cubic SnNiBa (P213, No. 198), (001) slab, 10.3 Å thin film / DFT-PBEsol / work function: 3.21 eV
tetragonal Nb4Ta5Zr (P4/mmm, No. 123), (110) slab, 9.3 Å thin film / hybrid DFT (HSE06) (remark: doubtful: it includes the strain energy of another functional's geometry) / surface energy: 2.25 J/m²
triclinic Fe4P2O11 (P-1, No. 2) / DFT-PBEsol (remark: not the ground state) / density of states within about 0.4 eV of the Fermi level: 0.490 states/eV per atom / spin polarisation near the Fermi level: -51.80 % / largest spin moment on one atom: 3.976 μB
Au4CuInSn6 (R3), neutral Sn vacancy (site 1 of 2), 24-atom cell / DFT (r2SCAN) / mean outward shift of the defect site's first shell of neighbours: -0.488 Å / largest shift of a host atom: 2.775 Å
Na3LiO4 (Cm) / hybrid DFT (HSE06) (remark: doubtful: the cell and its end members may not have kept one structure) / energy of mixing from LiO and NaO in the C2/m structure: 41.91 meV/atom
cubic Al16Ru7Ti6 (Fm-3m, No. 225), neutral Ru vacancy (site 2 of 2), 29-atom host supercell, chemical potentials taken from the elemental phases / DFT (LDA) (remark: doubtful: it includes the strain energy of another functional's geometry) / formation energy: 2.19 eV
tetragonal Sn4GeTe5 (I4, No. 79), (100) slab, 4.9 Å thin film / DFT (r2SCAN) / electron affinity: 3.91 eV
tetragonal NaRb5O2Te (P4/mmm, No. 123), neutral Te vacancy, 36-atom supercell / DFT (r2SCAN) / largest spin moment on one atom: 0.009 μB
monoclinic PtNiCo2B4 (Cm, No. 8) / PET-OMat-S (machine-learned potential) / bulk modulus: 275 GPa
CsKCd2Sb2 (P-3m1), neutral Sb vacancy, 24-atom cell / DFT (LDA) (remark: doubtful) / net spin moment of the cell: 0.330 μB / largest spin moment on one atom: 0.017 μB
monoclinic TaKO3 (C2/m, No. 12), Ge-for-Ta substitution, 1 out of 6 / DFT-PBEsol / net spin moment of the cell: 1 μB / largest spin moment on one atom: 0.542 μB
trigonal Sn2ScBa3O9 (P-3m1, No. 164), Ti-for-Sn substitution, 1 out of 6 / DFT (r2SCAN) / lattice constant a: 5.848 Å / lattice constant c: 7.168 Å / mean distance from the doped site to its 6 nearest neighbours: 1.989 Å / change in volume per atom: -1.044 %
orthorhombic Sn5Pd (Fmmm, No. 69), Au-for-Pd substitution, 1 out of 4 / hybrid DFT (HSE06) (remark: doubtful: it includes the strain energy of another functional's geometry) / substitution energy: 1.09 eV
hexagonal VNb2TaN4 (P-6m2, No. 187), neutral vanadium vacancy, 32-atom supercell / optB86b-vdW / density of states within about 0.4 eV of the Fermi level: 0.330 states/eV per atom / spin polarisation near the Fermi level: 18.26 % / net spin moment of the cell: 1.417 μB / largest spin moment on one atom: 0.435 μB
CaC2-type YC2, Nb-for-Y substitution, 1 out of 8 / DFT (LDA) (remark: doubtful: it includes the strain energy of another functional's geometry) / substitution energy: 2.34 eV
orthorhombic Cd3Mg2S3Se2 (Imm2, No. 44), (100) slab, 8.3 Å thin film / vdW-DF-cx (remark: doubtful: it includes the strain energy of another functional's geometry) / surface energy: 0.55 J/m²
tetragonal Mo3Si4 (I4/mmm, No. 139) / DFT-PBEsol / density of states within about 0.4 eV of the Fermi level: 0.259 states/eV per atom
orthorhombic Pd3NaGe2 (Imma, No. 74), Cu-for-Pd substitution (site 2 of 2), 1 out of 18 / hybrid DFT (HSE06) / substitution energy: 1.30 eV
L12 Sn3La, neutral Sn self-interstitial, in the tin-rich limit, using a cell of 32 atoms / DFT (LDA) (remark: doubtful: it includes the strain energy of another functional's geometry) / formation energy: 1.40 eV
Sr4Au2O (I4/mmm) / DFT-PBEsol / density of states within about 0.4 eV of the Fermi level: 0.516 states/eV per atom
triclinic Y6GeP2Se3 (P-1, No. 2), neutral Se vacancy (site 1 of 2), 36-atom supercell / DFT (r2SCAN) / mean outward shift of the defect site's first shell of neighbours: -0.001 Å / largest shift of a host atom: 0.019 Å
tetragonal PdVZr2N (P4/mmm, No. 123), C-for-N substitution, 1 out of 6 / BEEF-vdW / spin polarisation near the Fermi level: -15.13 % / largest spin moment on one atom: 0.920 μB
wurtzite-derived ZnSiN2, Mg-for-Zn substitution, 1 out of 8 / hybrid DFT (HSE06) / lattice constant a: 5.243 Å / lattice constant b: 6.285 Å / lattice constant c: 5.015 Å / mean distance from the doped site to its 4 nearest neighbours: 2.068 Å / change in volume per atom: 0.318 %
monoclinic NiInAg2F8 (P2/m, No. 10), neutral Ag vacancy, 24-atom supercell / rVV10 / density of states within about 0.4 eV of the Fermi level: 0.488 states/eV per atom / spin polarisation near the Fermi level: 18.98 % / net spin moment of the cell: 1.034 μB / largest spin moment on one atom: 1.061 μB